DFT results

According to AM05, Pb2SnLa (space group No. 123) (remark: doubtful) has an electronic density of states near the Fermi level (within about 0.4 eV) of 0.598 states/eV per atom.
At the SCAN level, Nb3Mo3Al2 (space group Pmm2) (remark: doubtful) shows an electronic density of states near the Fermi level (within about 0.4 eV) of 0.783 states/eV per atom.
According to r2SCAN, niobium dioxide (space group No. 12) has an electronic density of states near the Fermi level (within about 0.4 eV) of 0.290 states/eV per atom.
According to rev-vdW-DF2, Mn substituting for Cr in CrTaS4 (space group P-6m2) (1 in 4) has an electronic density of states near the Fermi level (within about 0.4 eV) of 0.509 states/eV per atom, a spin polarization near the Fermi level of 10.99 %, a total magnetization of the cell of 1.018 Bohr magnetons and a largest atomic spin magnetic moment of 1.273 Bohr magnetons.